According to rev-vdW-DF2, the band of the bend of CH bonded to two C and Ru (mixed with the C-C stretch of CH bonded to two C and Ru; the 4th highest in wavenumber of 5 such; 2 modes per cell) at the reacting site before the step O-Ru(C5H5)* + H2O + H2O → O-Ru(OH)* + CpH + H2O (earlier: RuCp2 binds at O-H and loses Cp as CpH) on α-cristobalite SiO2(101) with 4.9 single silanols per nm² (1.6 nm² cell) (remark: such values missed their lab check in r2SCAN+rVV10) has an intensity-weighted average harmonic wavenumber of 963 cm^-1. At the r2SCAN+rVV10 level, the band of the bend of OH bonded to Hf and Zr (mixed with the Zr-O stretch of OH bonded to Hf and Zr; symmetric Hf-O stretch of OH bonded to two Hf; the lower in wavenumber of 2 such; one mode per cell) at the reacting site after the step O-H* + ZrCl4 → O-ZrCl3* + HCl on hydroxylated (-111) surface of monoclinic HfO2 with 2.3 terminal OH/nm² and 2.3 bridging OH/nm² (lateral cell size 1.3 nm²) (remark: such values missed their lab check in r2SCAN+rVV10; the product may have lower forms; less sure, as it couples to atoms that were held) shows a harmonic frequency of 493 cm^-1. According to DFT (PBEsol), the band of the antisymmetric deformation of CH3 bonded to O (mixed with the antisymmetric deformation of CH3 bonded to C; umbrella of CH3 bonded to O; 2 modes per cell) at the reacting site after the step Si-H* + Hf(MeCp)2Me(OMe) → Si-Hf(MeCp)2(OMe)* + CH4 on H/Si(100)-(2×1) at 1 ML coverage (one H on each dimerized Si) (lateral cell size 1.2 nm²) (remark: the product may have lower forms) has an intensity-weighted average harmonic wavenumber of 1401 cm^-1. At the DFT (PBEsol) level, the band of the symmetric N-H stretch of hydrogen-bonded NH2 bonded to Si (one mode per cell) at the reacting site before the step N-H* + Hf(NMe2)4 → N-Hf(NMe2)3* + HNMe2 on amorphous Si3N4 with surface NH2 (4.3 nm⁻²) and NH (4.3 nm⁻²) (lateral cell size 1.2 nm²) (remark: such values missed their lab check in r2SCAN+rVV10; one small patch, and a learned potential made the glass) shows a harmonic frequency of 3375 cm^-1.